DFT results

magnesium niobium oxide MgNbO4 [P-1], (010) face by DD-RSH-CAM, as a correction to r2SCAN+rVV10 => ionisation energy (DD-RSH-CAM) 7.63 eV, electron affinity (EA) from the DD-RSH-CAM hybrid functional 1.39 eV
intermetallic CoNiAl2 (110) [P4/mmm] by r2SCAN meta-GGA => WF 4.91 eV
lutetium nickel germanide LuNi2Ge2 [I4/mmm], (105) face, non-spin-polarized by r2SCAN+rVV10 => specific surface energy 1.58 J/m²
intermetallic Ag5TlIn7 (110) [Imm2] by r2SCAN meta-GGA => specific surface energy 0.55 J/m²
La4Ir [Pbcm] by GGA-PBEsol => mass per unit volume 8.01 g/cm3, decomposition energy ΔEd (compound minus competing phases) 39 meV atom⁻¹, total density of states (TDOS) at EF 1.34 per eV per atom
scandium palladium germanide ScPdGe [P-62m] by r2SCAN+rVV10 => magnetization M 0.00 Bohr magnetons per atom
ordered Hg0.5Cd0.5S (11-20) [P3m1] by r2SCAN meta-GGA (remark: on (11−20), next to Cd and S) => r2SCAN H2* dissociation barrier 1.17 eV, r²SCAN barrier height Eb for dissociative chemisorption of gaseous H2 1.105 eV, r²SCAN co-adsorption energy of adjacent H2 fragments 0.78 eV, r2SCAN saddle-point energy for H2 dissociation 1.10 eV
Mg2SiO4 [Pbam] by HSE06 with spin-orbit coupling where it matters, over all directions => me* 0.40 m_e
chalcopyrite SnZnAs2 (213) by r2SCAN meta-GGA => specific surface energy 0.78 J/m²
intermetallic Cu5Al [P-62m] by r2SCAN meta-GGA => crystal elongation from the Wulff construction 1.02, flatness of the crystal's equilibrium form 1, fraction of the Wulff shape covered by the predominant {hkl} family 42 %, Wulff-averaged surface energy 1.63 J/m², formation energy ΔEf for a 5 nm crystallite 0.017 eV/atom, equilibrium crystal shape (ECS) sphericity Ψ 0.94
intermetallic TaPt4 [I4/m] by r2SCAN+rVV10 => shear modulus μ 100 GPa, Young's modulus (Y) 270 GPa
Th3P4-type Nd3Te4 by r2SCAN meta-GGA (remark: 4f levels left out) => calculated band gap 0.00 eV
nickel vanadium telluride Ni2VTe3 [P21/m], (10-1) face by r2SCAN meta-GGA => WF 4.77 eV
PbAl2Ge2O8 [P-3] by HSE06 hybrid DFT => calculated minimum vertical gap between the valence and conduction bands 5.26 eV
Magnéli phase Ti6O11 by r2SCAN meta-GGA => formation energy per atom -3.29 eV/atom; vs expt.: formation enthalpy -5248.1 kJ/mol (298 K)
yttrium rhodium germanide Y2Rh3Ge [R-3m], (01-12) face by r2SCAN meta-GGA => r²SCAN adsorption energy E_ads of molecularly adsorbed H2 -0.20 eV
gadolinium aluminum molybdenum oxide Gd8Al7MoO24 [P-1], (20-3) face by r2SCAN meta-GGA => specific surface energy 1.52 J/m²
ordered Hf2.5Zr1.5N [C2/m] by r2SCAN meta-GGA => magnetization M 0.00 Bohr magnetons per atom
intermetallic LiNb5Ru6 [Immm] by r2SCAN meta-GGA => magnetization M 0.00 Bohr magnetons per atom
SnZn2SiN4 (010) [Pmn21] by r2SCAN meta-GGA => specific surface energy 1.21 J/m²
SbSeI [Pnma] by G0W0 from r2SCAN (with r2SCAN's spin-orbit coupling added) => minimum vertical band gap from one-shot GW with spin-orbit coupling 2.06 eV, calculated energy difference between the lowest direct and fundamental quasiparticle gaps (G₀W₀ including spin–orbit coupling) 0.03 eV
intermetallic ScMnAl4 [I4/mmm] by r2SCAN, from the Fermi surface => direction-averaged plasma frequency 3.73 eV
intermetallic Ag3Au2Sn [R32] by r2SCAN meta-GGA => mean atomic volume 18.3 Å³/atom
Cs3S2H [P21/c], gap: G0W0 by G0W0 from r2SCAN => calculated minimum direct G0W0 band gap without excitonic effects 3.66 eV
Ga5As3Te3 [Pmm2] by r2SCAN+rVV10 => mass per unit volume 5.50 g/cm3, decomposition energy ΔEd (compound minus competing phases) 17 meV atom⁻¹, crystal binding energy relative to isolated atoms 3.28 eV/atom, total density of states (TDOS) at EF 0.01 per eV per atom
barium calcium titanium oxide Ba4CaTi5O15 [P4/mmm] by r2SCAN meta-GGA => formation energy of a surface O vacancy 4.26 eV
intermetallic Mn2ZnGa (111) [P4/mmm] by RPBE (remark: on (111), next to Mn and Zn) => final-state energy EFS for N2 dissociation (adjacent fragments, RPBE) -0.18 eV
Al6Zr24C18F [P-62m], non-spin-polarized by r2SCAN meta-GGA => formation energy per atom -0.95 eV/atom
anti-K2NiF4-type Bi2Ca4O by an optimally tuned hybrid with spin-orbit coupling => calculated band gap 1.15 eV
C40 Sn2Hf (11-21) by r2SCAN meta-GGA (remark: on (11−21), with the saddle 0.27 eV below the gas) => r²SCAN barrier height Eb for dissociative chemisorption of gaseous NH3 0.00 eV
intermetallic Ca2Zn7 (01-12) [R-3m] by r2SCAN meta-GGA => specific surface energy 0.95 J/m²
magnesium zirconium nitride Mg4ZrN4 [P-1], S_i center by r2SCAN meta-GGA => E_bind (single S interstitial) -0.84 eV, volume occupied by a single inserted S atom 14.4 Å³, S-induced change in net cell magnetic moment (one atom added) 0.00 μ_B